DFT results

| Crystal | Symmetry | Functional | Remark | Net moment [μB/atom] |
|---|---|---|---|---|
| Cr2SiO4 (chromium(II) orthosilicate) | Fddd | HSEsol | in its own antiferromagnetic order | 0.00 |
| rock-salt niobium(IV) carbide | Fm-3m | HSE | - | 0.00 |
| FeSiO3 | Pbca | r²SCAN+D4 | in its own antiferromagnetic order | 0.00 |
| AlTi2C MAX phase | - | GGA-PBE | - | 0.00 |